DFT results

MACE-MPA-0 (machine-learned potential) run on Y3TaO7 in P-1, Cl substituting for O (site 1 of 7), 1 in 28 finished: substitution energy = 2.66 eV
r²SCAN run on Zr3AlN2 in P6_3/mmc, no. 194, Nb-on-Zr substitution (6-fold site), sublattice concentration 1/24 finished: lattice constant a = 3.219 Å, lattice constant c = 19.81 Å, mean distance from the doped site to its 6 nearest neighbours = 2.245 Å, change in volume per atom = -0.498 %
HSE run on Ga2AlB2As5 in Cm, no. 8, C-on-B substitution (site 1 of 2), sublattice concentration 1/12 (remark: doubtful: it includes the strain energy of another functional's geometry) finished: substitution energy = 3.34 eV
CHGNet 0.3.0 (machine-learned potential) run on (11-20)-oriented AgRu surface in R-3m, no. 166, slab thickness = 8.1 Å finished: surface energy = 0.94 J/m2
SCAN+rVV10 run on (100)-oriented CrB-type VB surface, slab thickness = 4.5 Å finished: density of states within about 0.2 eV of the Fermi level = 0.763 states/eV per atom
SevenNet-l3i5 (machine-learned potential) run on La2Rh2Au in P4/mbm, no. 127 finished: lowest optical phonon at the zone centre (negative if imaginary) = 49.16 cm⁻¹
HSE12 run on TiTa in Cmmm finished: density of states within about 0.2 eV of the Fermi level = 0.944 states/eV per atom
r²SCAN run on CdZn3Se3Te in R3m, In substituting for Cd, 1 in 4 finished: substitution energy = 1.24 eV
GGA-PBEsol run on SrCoRuGe2 in I-4m2, no. 119, Ir-on-Co substitution, sublattice concentration 1/5 finished: density of states within about 0.4 eV of the Fermi level = 0.516 states/eV per atom
HISS run on (100)-oriented NaO3 surface in Imm2, no. 44, slab thickness = 9.3 Å (remark: doubtful: it includes the strain energy of another functional's geometry) finished: surface energy = 0.21 J/m2
DFT-LDA run on famatinite Cu3SbS4 in I-42m, no. 121, Si-on-S substitution, sublattice concentration 1/16 (remark: doubtful: it includes the strain energy of another functional's geometry) finished: substitution energy = 1.77 eV
PET-MAD-S 1.6 (machine-learned potential) run on In4NAs3 in P2_1, no. 4, Al-on-In substitution (site 2 of 4), sublattice concentration 1/16 finished: substitution energy = -0.56 eV
DFT-LDA run on LaYGa2Al2 in P-3m1, no. 164, neutral Al monovacancy, pure-element reservoirs, 24-atom supercell (remark: doubtful: it includes the strain energy of another functional's geometry) finished: defect formation energy = 1.96 eV
SevenNet-l3i5 (machine-learned potential) run on In2GaP2Sb in Cm, (010) surface, 4.2 Å film finished: surface energy = 0.40 J/m2
r2SCAN+D3(BJ)-ATM run on SbVO4 in I4_1md, no. 109, neutral O monovacancy (next to 1 Sb and 2 V), 24 atoms/cell finished: net spin moment of the cell = 8 μB, largest spin moment on one atom = 1.632 μB
GGA-PBEsol run on Zr4CoPd in P4/mcc, (110) surface, 9.1 Å film finished: work function = 3.34 eV
GGA-PBEsol run on Nb2GaC MAX phase in P63/mmc, Mg substituting for Nb, 1 in 16 finished: substitution energy = 1.66 eV
r2SCAN+rVV10 run on Rb2CaZn2Se4 in C2/m, no. 12 finished: energy of formation = -1.39 eV/atom
SCAN+rVV10 run on Y8C3N in R-3m, no. 166 (remark: doubtful: it includes the strain energy of another functional's geometry) finished: energy of formation = -0.68 eV/atom
mTASK run on InAl4As2Sb3 in Cm, no. 8 finished: median energy of the optical transitions = 5.202 eV
GGA-PBEsol run on (11-20)-oriented BaPtZn surface in P-6m2, no. 187, slab thickness = 17.5 Å finished: density of states within about 0.2 eV of the Fermi level = 0.385 states/eV per atom
GGA-PBEsol run on (010)-oriented Mg2ZrO4 surface in C2/m, no. 12, slab thickness = 6.6 Å finished: surface energy = 1.23 J/m2
r²SCAN run on (10-11)-oriented CoCu surface in R-3m, no. 166, slab thickness = 8.5 Å finished: surface energy = 2.18 J/m2
r²SCAN run on Ti2Co2Ni2GaAl in P-4m2, no. 115, neutral Ti monovacancy (site 2 of 2), 32 atoms/cell finished: mean outward shift of the defect site's first shell of neighbours = 0.015 Å, largest shift of a host atom = 0.040 Å